| formula | symmetry | case | theory | E_rel (reference: P-4m2 ordering, 100% unlike pairs) [meV per atom] |
|---|---|---|---|---|
| Mn2IrRh2PtAl2 | P-4m2 | P-4m2 order with 33% unlike pairs | SevenNet-l3i5 (machine-learned potential) | 31.60 |